r2SCAN with spin–orbit coupling gives electrons as charge carriers in HgZnTe2 [Cm, No. 8] (remark: The undoped crystal's own electrons and holes change the coefficient by 10 μV/K or more up to 10¹⁸ per cm³ at 900 K, and the second set's often at heavier doping and lower temperature too. Those values hang on the gap, and on giving electrons and holes the same relaxation time. r2SCAN usually makes a gap too narrow. HSE06 gives these bands a gap of 0.72 eV) a highest power factor over relaxation time (with a coefficient of at least 100 microvolt per K, 900 K) of 4.2 ×10¹⁰ W/(m K² s).